First-principles data

A Ga atom (bonded to 4 O; 2.58 Å from the defect) at an O vacancy (charge +2; the missing O was bonded to 1 In and 2 Ga; nearest metals In at 1.9 Å, Ga at 2.5 Å, Ga at 2.6 Å, Ga at 3.0 Å and Ga at 3.3 Å) in amorphous In-Ga-Zn oxide (In:Ga:Zn = 2:3:1) was studied in r2SCAN (remark: such values missed their lab check; a learned potential made the glass), where its ⁷¹Ga NMR quadrupolar coupling parameter C_Q equals 13.7 MHz and its ηQ equals 0.71.
A Ga atom (bonded to 4 O; 3.53 Å from the defect) at an O vacancy holding one H (charge -1; as H on metal; the missing O was bonded to 2 In and 1 Ga; nearest metals Zn at 1.6 Å, Ga at 1.7 Å, In at 2.3 Å, In at 2.5 Å and In at 3.7 Å) in amorphous mixed oxide of indium, gallium and zinc in the atomic proportions 1:2:1 was studied in HSE06 on r²SCAN geometries (remark: such values missed their lab check; a learned potential made the glass; metals trap two of the electrons, and in HSE06 such forms are almost never as stable as charge +1), where its ⁷¹Ga NMR quadrupolar coupling parameter C_Q equals 12.2 MHz.
Within LAK on r²SCAN geometries, a Ga atom (bonded to 5 O; 3.23 Å from the defect) at an O vacancy holding one H (charge +1; as H on metal; the missing O was bonded to 1 In, 1 Ga and 1 Zn; nearest metals Ga at 2.1 Å, Zn at 2.1 Å, In at 2.7 Å, Ga at 2.7 Å and Zn at 3.1 Å) in amorphous mixed oxide of indium, gallium and zinc in the atomic proportions 1:4:1 (remark: such values missed their lab check; a learned potential made the glass) is found to have a ⁷¹Ga NMR quadrupolar coupling parameter C_Q of 20.5 MHz.
A Ga atom (bonded to 5 O; 3.12 Å from the defect) at interstitial H (charge -1; as a hydroxyl; nearest metals Ga at 2.5 Å, In at 2.7 Å, Ga at 3.1 Å, In at 3.2 Å and Ga at 3.2 Å) in amorphous In-Ga oxide (In:Ga = 1:2) was studied in HSE06 on r²SCAN geometries (remark: such values missed their lab check; a learned potential made the glass; the structure isn't a minimum in HSE06; metals trap two of the electrons, and in HSE06 such forms are almost never as stable as charge +1; includes a lasting rearrangement of the glass), where its ⁷¹Ga NMR quadrupolar coupling parameter C_Q equals 14.5 MHz.
A Ga atom (bonded to 4 O; 3.76 Å from the defect) at interstitial H (charge +1; as a hydroxyl; nearest metals Ga at 2.5 Å, Ga at 2.5 Å, Ga at 2.8 Å, Zn at 3.1 Å and Zn at 3.3 Å) in non-crystalline Ga-Zn oxide of metal composition Ga:Zn = 5:1 was studied in r2SCAN (remark: such values missed their lab check; a learned potential made the glass), where its ⁷¹Ga NMR quadrupolar coupling parameter C_Q equals 9.6 MHz and its ηQ equals 0.88.
A Ga atom (bonded to 4 O at 1.82 to 1.88 Å) in amorphous Ga2O3 (defect-free, quenched sample 7) was studied in HSE06 on r²SCAN geometries (remark: such values missed their lab check; a learned potential made the glass), where its ⁷¹Ga NMR quadrupolar coupling parameter C_Q equals 31.1 MHz.
A Ga atom (bonded to 4 O; 2.95 Å from the defect) at an O vacancy (charge +2; the missing O was bonded to 1 Ga and 3 Zn; nearest metals Zn at 2.3 Å, Zn at 2.4 Å, Zn at 2.7 Å, Ga at 3.0 Å and Ga at 3.5 Å) in non-crystalline Ga-Zn oxide of metal composition Ga:Zn = 1:2 was studied in LAK on r²SCAN geometries (remark: such values missed their lab check; a learned potential made the glass), where its ⁷¹Ga NMR quadrupolar coupling parameter C_Q equals 39.2 MHz.
A Ga atom (bonded to 4 O; to 5 O without the defect; 2.22 Å from the defect) at an O vacancy (charge +2; the missing O was bonded to 2 In and 2 Ga; nearest metals Ga at 1.7 Å, Ga at 2.2 Å, In at 2.5 Å, In at 2.9 Å and Ga at 3.1 Å) in amorphous In-Ga oxide (In:Ga = 1:5) was studied in LAK on r²SCAN geometries (remark: such values missed their lab check; a learned potential made the glass; includes a lasting rearrangement of the glass), where its ⁷¹Ga NMR quadrupolar coupling parameter C_Q equals 16.5 MHz.
A Ga atom (bonded to 5 O; 3.57 Å from the defect) at an O vacancy (charge +2; the missing O was bonded to 2 Ga and 1 Zn; nearest metals Zn at 1.9 Å, Ga at 1.9 Å, Ga at 3.0 Å, Zn at 3.3 Å and Ga at 3.5 Å) in non-crystalline Ga-Zn oxide of metal composition Ga:Zn = 2:1 was studied in r2SCAN (remark: such values missed their lab check; a learned potential made the glass), where its ⁷¹Ga NMR quadrupolar coupling parameter C_Q equals 15.8 MHz and its ηQ equals 0.44.
A Ga atom (bonded to 5 O; 2.38 Å from the defect) at an O vacancy with two H 2.1 and 4.1 Å away (charge +2; as one H on metal and a hydroxyl; the missing O was bonded to 1 In and 2 Ga; the metals nearest to the vacant site are Ga at 2.4 Å, In at 2.5 Å, Ga at 2.6 Å, In at 3.2 Å and In at 3.3 Å) in amorphous mixed oxide of indium, gallium and zinc in the atomic proportions 3:2:1 was studied in r2SCAN (remark: such values missed their lab check; a learned potential made the glass), where its ⁷¹Ga NMR quadrupolar coupling parameter C_Q equals 9.7 MHz and its ηQ equals 0.87.
A Ga atom (bonded to 4 O; 3.78 Å from the defect) at an O vacancy holding two H (charge 0; as two H on metals; the missing O was bonded to 2 Ga and 1 Zn; nearest metals Ga at 1.8 Å, Ga at 2.1 Å, Zn at 2.1 Å, Ga at 3.5 Å and Zn at 3.7 Å) in amorphous Ga-Zn oxide (Ga:Zn = 1:1) was studied in HSE06 on r²SCAN geometries (remark: such values missed their lab check; a learned potential made the glass), where its ⁷¹Ga NMR quadrupolar coupling parameter C_Q equals -21.6 MHz.
A Ga atom (bonded to 5 O at 1.87 to 2.12 Å) in amorphous In-Ga oxide (In:Ga = 2:1) (defect-free, quenched sample 6) was studied in HSE06 on r²SCAN geometries (remark: such values missed their lab check; a learned potential made the glass), where its ⁷¹Ga NMR quadrupolar coupling parameter C_Q equals 25.7 MHz.
A Ga atom (bonded to 4 O and 1 H; to 4 O without the defect; 1.78 Å from the defect) at interstitial H (charge -1; as H on metal; nearest metals Zn at 1.7 Å, Ga at 1.8 Å, Zn at 2.2 Å, Zn at 3.0 Å and Zn at 3.1 Å) in non-crystalline Ga-Zn oxide of metal composition Ga:Zn = 1:5 was studied in LAK on r²SCAN geometries (remark: such values missed their lab check; a learned potential made the glass; usually not the lowest form at this charge; the sign means little, as η is near 1), where its ⁷¹Ga NMR quadrupolar coupling parameter C_Q equals -6.9 MHz.
A Ga atom (bonded to 5 O; 2.29 Å from the defect) at interstitial H (charge -1; as H on metal; nearest metals In at 1.8 Å, Ga at 2.3 Å, In at 2.9 Å, In at 2.9 Å and In at 3.7 Å) in amorphous In-Ga-Zn oxide (In:Ga:Zn = 10:1:1) was studied in LAK on r²SCAN geometries (remark: such values missed their lab check; a learned potential made the glass; usually not the lowest form at this charge; the sign means little, as η is near 1), where its ⁷¹Ga NMR quadrupolar coupling parameter C_Q equals 17.8 MHz.
Within LAK on r²SCAN geometries, a Ga atom (bonded to 5 O; 3.55 Å from the defect) at interstitial H (charge -1; as H on metal; nearest metals Zn at 1.6 Å, Zn at 1.8 Å, Zn at 2.6 Å, Ga at 2.9 Å and Ga at 3.4 Å) in amorphous In-Ga-Zn oxide (In:Ga:Zn = 1:3:6) (remark: such values missed their lab check; a learned potential made the glass; usually not the lowest form at this charge; includes a lasting rearrangement of the glass; the sign means little, as η is near 1) is found to have a ⁷¹Ga NMR quadrupolar coupling parameter C_Q of 11.3 MHz.
A Ga atom (bonded to 4 O at 1.83 to 1.89 Å) in amorphous In-Ga-Zn oxide (In:Ga:Zn = 4:1:1) (defect-free, quenched sample 5) was studied in HSE06 on r²SCAN geometries (remark: such values missed their lab check; a learned potential made the glass; the sign means little, as η is near 1), where its ⁷¹Ga NMR quadrupolar coupling parameter C_Q equals 8.0 MHz.
A Ga atom (with a share of the trapped electrons; neighbours O at 1.90, 1.91 and 1.98 Å; nearest metal Ga at 2.70 Å; 3.89 Å from the defect) at interstitial H (charge -1; as a hydroxyl; nearest metals In at 2.6 Å, In at 2.6 Å, In at 2.7 Å, In at 2.7 Å and In at 3.1 Å) in amorphous In-Ga oxide (In:Ga = 3:1) was studied in HSE06 on r²SCAN geometries (remark: such values missed their lab check; a learned potential made the glass; metals trap two of the electrons, and in HSE06 such forms are almost never as stable as charge +1; includes a lasting rearrangement of the glass), where its ⁷¹Ga NMR quadrupolar coupling parameter C_Q equals -21.7 MHz and its ηQ equals 0.34.
A Ga atom (bonded to 4 O; to 5 O without the defect; 2.38 Å from the defect) at an O vacancy holding one H (charge +1; as H on metal; the missing O was bonded to 1 In and 2 Ga; nearest metals Ga at 1.9 Å, In at 2.2 Å, Ga at 2.4 Å, Ga at 2.9 Å and Ga at 3.5 Å) in non-crystalline In-Ga oxide of metal composition In:Ga = 1:1 was studied in LAK on r²SCAN geometries (remark: such values missed their lab check; a learned potential made the glass), where its ⁷¹Ga NMR quadrupolar coupling parameter C_Q equals -30.9 MHz.
Within HSE06 on r²SCAN geometries, a Ga atom (bonded to 5 O; 3.80 Å from the defect) at an O vacancy with one H 4.0 Å away (charge +1; as H on metal; the missing O was bonded to 1 In and 2 Zn; the metals nearest to the vacant site are Zn at 1.8 Å, In at 2.2 Å, Zn at 2.3 Å, In at 2.8 Å and Ga at 3.1 Å) in InGaZnO4 quenched into the amorphous state at 270 K ps⁻¹ (remark: such values missed their lab check; a learned potential made the glass; includes a lasting rearrangement of the glass) is found to have a ⁷¹Ga NMR quadrupolar coupling parameter C_Q of 14.2 MHz.
Within LAK on r²SCAN geometries, a Ga atom (bonded to 4 O; 3.94 Å from the defect) at an O vacancy holding one H (charge -1; as H on metal; the missing O was bonded to 3 In; nearest metals In at 1.9 Å, In at 2.2 Å, In at 2.2 Å, Zn at 3.5 Å and Zn at 3.5 Å) in amorphous mixed oxide of indium, gallium and zinc in the atomic proportions 3:1:2 (remark: such values missed their lab check; a learned potential made the glass; it may ionize in a larger cell; metals trap two of the electrons, and in HSE06 such forms are almost never as stable as charge +1; includes a lasting rearrangement of the glass) is found to have a ⁷¹Ga NMR quadrupolar coupling parameter C_Q of 8.6 MHz.
Within HSE06 on r²SCAN geometries, a Ga atom (neighbours O at 1.80, 1.87 and 1.88 Å; H at 1.61 Å; nearest metal Zn at 2.88 Å; 1.61 Å from the defect) at interstitial H (charge -1; as H on metal; nearest metals Ga at 1.6 Å, In at 2.1 Å, In at 2.9 Å, Zn at 3.4 Å and Ga at 3.7 Å) in amorphous mixed oxide of indium, gallium and zinc in the atomic proportions 2:1:3 (remark: such values missed their lab check; a learned potential made the glass; usually not the lowest form at this charge; includes a lasting rearrangement of the glass) is found to have a ⁷¹Ga NMR quadrupolar coupling parameter C_Q of -9.9 MHz and a ηQ of 0.62.